compound	case	method	remark	activation energy offset from titanium self-diffusion by vacancy hopping (migration energy difference minus vacancy binding energy) [eV]
Ag atom occupying an Ti site in amorphous Ti42Si8N50	mean over sites	r²SCAN	not checked against measurements; a learned potential made the glass; other atoms move most in some hops; only 2 sites gave a value; sites were chosen for an easy hop of the host's atom	-0.43